DFT results

According to r2SCAN+rVV10 with HSE06 band edges, Fm-3m Au (100) on a Pa-3 PtP₂ (100) substrate (remark: this method failed a lab check: a barrier's change between two metals on one substrate) has a Schottky barrier to the conduction band of 1.05 eV and a Schottky barrier to the valence band of 0.709 eV. According to r2SCAN+rVV10 with HSE06 band edges, P-3m1 BaMg₂Sb₂ (0001) covered by Fm-3m HfO₂ (111) has a valence-band edge of HfO₂ above that of BaMg₂Sb₂ of -3.90 eV and a conduction-band edge of HfO₂ above that of BaMg₂Sb₂ of 0.367 eV. According to r2SCAN meta-GGA, Zr₄BN in Imma (remark: the crystal is unstable) has an energy released on reaction with solid magnesium of 0.24 eV per Mg atom. At the r2SCAN+rVV10 level, P-62m Pd2Si(10-10) on Fm-3m SrS(100) shows a shortest nearest-neighbor distance across the interface of 2.32 Å and an interface dipole potential step ΔV of 1.91 eV.